Calculated properties

With r2SCAN, we obtain for Ti3Ga5 [Pmmm] an electronic DOS in a window of about ±0.4 eV centered on the Fermi energy of 0.476 states/eV per atom. Calculations on CuI2Br [P21/m] with HSE06 yield a calculated direct gap E_g,dir of 1.746 eV and a harmonic average of the effective mass of holes over crystal directions of 1.323 m_0.